DFT results

Task: estimate the PBEsol (partly with r2SCAN force constants) + T-matrix and Boltzmann transport result for $\mathrm{Ge_{Zn}}$ in cubic ZnSe (neutral) (remark: the same calculation in r2SCAN missed its lab check; from a small supercell, whose images affect the defect strongly).
Answer: threshold defect concentration (10% decrease in lattice thermal conductivity κ$_{lat}$, 300 K) 3.4e+18 per cm³ and threshold defect concentration (50% decrease in lattice thermal conductivity κ$_{lat}$, 300 K) 1.4e+20 per cm³

Task: estimate the HSE06 (partly with r2SCAN force constants) + T-matrix and Boltzmann transport result for Zn on Si's site in beta-Si3N4 (P63/m) (neutral, 2 unpaired electrons, averaged over directions) (remark: the same calculation in r2SCAN missed its lab check; leaves out scattering by the defect's spin or reorientation; may not be converged in the phonon mesh; this method makes the pure crystal's conductivity far too high; a defect's relative effect may be much too large; the force constants are rough).
Answer: threshold defect concentration (10% decrease in lattice thermal conductivity κ$_{lat}$, 300 K) 2.2e+18 per cm³ and threshold defect concentration (50% decrease in lattice thermal conductivity κ$_{lat}$, 300 K) 3.4e+19 per cm³

Task: estimate the r2SCAN + T-matrix and Boltzmann transport result for $\mathrm{Rh_{Si}}$ in zinc-blende GeSi (ordered model, neutral, 1 unpaired electron) (remark: this method missed its lab check; leaves out scattering by the defect's spin or reorientation; rough, as its electronic state depends on the k-points; the real, disordered material conducts heat much less well).
Answer: threshold defect concentration (10% decrease in lattice thermal conductivity κ$_{lat}$, 300 K) 5.5e+17 per cm³ and threshold defect concentration (50% decrease in lattice thermal conductivity κ$_{lat}$, 300 K) 1.3e+19 per cm³

Task: estimate the r2SCAN + T-matrix and Boltzmann transport result for $\mathrm{As_{O}}$ in ZnInGaO$_{4}$ (R3m) (ordered model, (1 Ga + 3 Zn)-coordinated O site, neutral, 1 unpaired electron, averaged over directions) (remark: this method missed its lab check; leaves out scattering by the defect's spin or reorientation; the real, disordered material conducts heat much less well).
Answer: threshold defect concentration (10% decrease in lattice thermal conductivity κ$_{lat}$, 300 K) 7.5e+18 per cm³ and threshold defect concentration (50% decrease in lattice thermal conductivity κ$_{lat}$, 300 K) 1.6e+20 per cm³

Q: What does PBEsol (partly with r2SCAN force constants) + T-matrix and Boltzmann transport give for $\mathrm{Sr_{Zn}}$ in wurtzite ZnO (neutral, averaged over directions) (remark: the same calculation in r2SCAN missed its lab check)?
A: The threshold defect concentration (10% decrease in lattice thermal conductivity κ$_{lat}$, 300 K) is 9.9e+18 per cm³ and the threshold defect concentration (50% decrease in lattice thermal conductivity κ$_{lat}$, 300 K) is 2.4e+20 per cm³.

Q: What does HSE06 (partly with r2SCAN force constants) + T-matrix and Boltzmann transport give for interstitial H in zinc-blende AlP (F-43m) (charge -1, no free-carrier scattering) (remark: the same calculation in r2SCAN missed its lab check on dopants that give free carriers; the defect's scattering is probably a little low; rough, as an atom is too loosely held to be harmonic)?
A: The threshold defect concentration (10% decrease in lattice thermal conductivity κ$_{lat}$, 300 K) is 2.7e+18 per cm³ and the threshold defect concentration (50% decrease in lattice thermal conductivity κ$_{lat}$, 300 K) is 6.6e+19 per cm³.

Task: estimate the PBEsol (partly with r2SCAN force constants) + T-matrix and Boltzmann transport result for $\mathrm{As_{O}}$ in monoclinic HfO$_{2}$ (threefold O site, charge +1, As relaxed off the site, like an interstitial beside a vacancy, no free-carrier scattering, averaged over directions) (remark: the same calculation in r2SCAN missed its lab check on dopants that give free carriers; the defect's scattering is probably a little low; the host's anharmonic force constants fit less well than usual).
Answer: threshold defect concentration (10% decrease in lattice thermal conductivity κ$_{lat}$, 300 K) 1.8e+19 per cm³ and threshold defect concentration (50% decrease in lattice thermal conductivity κ$_{lat}$, 300 K) 2.9e+20 per cm³

Task: estimate the HSE06 (partly with r2SCAN force constants) + T-matrix and Boltzmann transport result for interstitial As in wurtzite AlN (P63mc) (neutral, 1 unpaired electron, averaged over directions) (remark: the same calculation in r2SCAN missed its lab check; leaves out scattering by the defect's spin or reorientation).
Answer: threshold defect concentration (10% decrease in lattice thermal conductivity κ$_{lat}$, 300 K) 1.7e+18 per cm³ and threshold defect concentration (50% decrease in lattice thermal conductivity κ$_{lat}$, 300 K) 3e+19 per cm³

Q: What does PBEsol (partly with r2SCAN force constants) + T-matrix and Boltzmann transport give for $\mathrm{S_{O}}$ in tetragonal rutile SnO$_{2}$ (neutral, averaged over directions) (remark: the same calculation in r2SCAN missed its lab check)?
A: The threshold defect concentration (10% decrease in lattice thermal conductivity κ$_{lat}$, 300 K) is 3.3e+19 per cm³ and the threshold defect concentration (50% decrease in lattice thermal conductivity κ$_{lat}$, 300 K) is 5.2e+20 per cm³.